ReSTe (space group F-43m, #216)
functional: AM05
bulk modulus B: 77 GPa

HfO8Sn2Zr (space group P-4m2, #115)
functional: MACE-MPA-0 (machine-learned potential)
bulk modulus B: 153 GPa

diniobium pentoxide (Nb2O5) (space group Pmmn, #59)
functional: PBEsol
bulk modulus B: 163 GPa

mercuric phosphide (Hg3P2) (space group Pn-3m, #224)
functional: LDA
bulk modulus B: 68 GPa

Ag2BaSe2 (space group I4/mmm, #139)
functional: LDA
bulk modulus B: 66 GPa

rubidium auride (RbAu) (space group Pm-3m, #221)
functional: r²SCAN+rVV10
bulk modulus B: 19 GPa

Ga2PSb (space group P-4m2, #115), at the lattice parameters of Ga2AsSb
functional: PET-OMAD-S (machine-learned potential)
bulk modulus B: 44 GPa

B2CoMn (space group Pmn2_1, #31)
functional: PET-OMat-S (machine-learned potential)
bulk modulus B: 275 GPa

AlN2Y (space group P-6m2, #187)
functional: MACE-MPA-0 (machine-learned potential)
bulk modulus B: 131 GPa

Cd2Mg6S5Se3 (space group P3m1)
functional: PET-OMat-S (machine-learned potential)
bulk modulus B: 50 GPa

Ga3LuO6 (space group R3, #146)
functional: MACE-MPA-0+D3(BJ) (machine-learned potential)
bulk modulus B: 182 GPa

potassium metaarsenite (KAsO2) (space group R-3m, #166)
functional: SevenNet-0 (machine-learned potential)
bulk modulus B: 91 GPa

BiSbTe3 (space group R3m, #160)
functional: PBE+D3(BJ)
bulk modulus B: 39 GPa

CoRuGeSi (space group P4mm)
functional: PET-OMat-S (machine-learned potential)
bulk modulus B: 180 GPa

CrMo2Zr (space group P2/m, #10)
functional: PBE
bulk modulus B: 194 GPa

platinum dialuminide (PtAl2) (space group Fm-3m, #225), at the lattice parameters of PtIn2
functional: PBE
bulk modulus B: 27 GPa